Simulation summary

r²SCAN+U gives monoclinic Cu₂NiO₃ [No. 13] a site magnetic moment (max.) of 1.65 μ_B and a magnetization of 0.00 T. DFT (r2SCAN) gives Ti8VCr3Sn4 [P-43m] a site magnetic moment (max.) of 3.31 μ_B, a magnetization of 0.04 T and an abs(P(EF)) of 86 %. DFT (r2SCAN) predicts that rhombohedral Sr₃AgOsO₆ [No. 167] has a site magnetic moment (max.) of 1.35 μ_B, a magnetization of 0.00 T and a magnetic energy difference ΔE = E_other − EFM (lowest-energy other order) of -26 meV per magnetic atom. DFT (r2SCAN) predicts that tetragonal RuOs₂O₆ [No. 136] (remark: the magnetic order is undecided) has a site magnetic moment (max.) of 0.23 μ_B, a magnetization of 0.01 T, an abs(P(EF)) of 7 % and a magnetic energy difference ΔE = E_other − EFM (lowest-energy other order) of 0.3 meV per magnetic atom. r²SCAN+U gives orthorhombic Ba₂Y₂CuPtO₈ [No. 62] (remark: the magnetic order is undecided) a site magnetic moment (max.) of 0.67 μ_B, a magnetization of 0.00 T and a magnetic energy difference ΔE = E_other − EFM (lowest-energy other order) of 0.0 meV per magnetic atom. DFT (r2SCAN) predicts that tetragonal Zr₃CoZn [No. 123] has a site magnetic moment (max.) of 1.57 μ_B and an abs(P(EF)) of 12 %. r²SCAN+U+rVV10 predicts that orthorhombic NdNi₂SbO₆ [No. 19] (remark: 4f moments left out) has a site magnetic moment (max.) of 1.70 μ_B, a magnetization of 0.00 T and a magnetic energy difference ΔE = E_other − EFM (lowest-energy other order) of -5 meV per magnetic atom. r²SCAN+U predicts that monoclinic Na₂FeRuO₆ [No. 14] has a site magnetic moment (max.) of 3.91 μ_B, a magnetization of 0.44 T, an abs(P(EF)) of 100 % and a magnetic energy difference ΔE = E_other − EFM (lowest-energy other order) of 8 meV per magnetic atom. DFT (r2SCAN) predicts that tetragonal MnAuSi₂ [No. 129] has a site magnetic moment (max.) of 1.41 μ_B, a magnetization of 0.02 T, an abs(P(EF)) of 7 % and a magnetic energy difference ΔE = E_other − EFM (lowest-energy other order) of -14 meV per magnetic atom. r²SCAN+U predicts that YCoMnO5 [P21/c] has a site magnetic moment (max.) of 2.54 μ_B, a magnetization of 0.00 T and a magnetic energy difference ΔE = E_other − EFM (lowest-energy other order) of -21 meV per magnetic atom. DFT (r2SCAN) gives orthorhombic MnZrF₈ [No. 65] a site magnetic moment (max.) of 2.30 μ_B, a magnetization of 0.00 T and a magnetic energy difference ΔE = E_other − EFM (lowest-energy other order) of -1 meV per magnetic atom. r²SCAN+U+rVV10 gives monoclinic YFeO₂(AsO₄) [No. 11] a site magnetic moment (max.) of 3.21 μ_B, a magnetization of 0.00 T and a magnetic energy difference ΔE = E_other − EFM (lowest-energy other order) of -133 meV per magnetic atom. r²SCAN+U gives rhombohedral InMoO₃ [No. 155] a site magnetic moment (max.) of 1.74 μ_B, a magnetization of 0.00 T and a magnetic energy difference ΔE = E_other − EFM (lowest-energy other order) of -86 meV per magnetic atom. DFT (r2SCAN) gives orthorhombic Sr₂CoSe₄ [No. 62] a site magnetic moment (max.) of 2.07 μ_B, a magnetization of 0.00 T, an abs(P(EF)) of 0.00 % and a magnetic energy difference ΔE = E_other − EFM (lowest-energy other order) of -47 meV per magnetic atom. DFT (r2SCAN) gives triclinic AgInO(AsO₄) [No. 2] a site magnetic moment (max.) of 0.52 μ_B and a magnetic energy difference ΔE = E_other − EFM (lowest-energy other order) of -23 meV per magnetic atom. DFT (PBEsol) predicts that Ti2Mn4NiAl3 [R-3m] (remark: the magnetic order is undecided) has a site magnetic moment (max.) of 1.50 μ_B, a magnetization of 0.46 T, an abs(P(EF)) of 86 % and a magnetic energy difference ΔE = E_other − EFM (lowest-energy other order) of 3 meV per magnetic atom.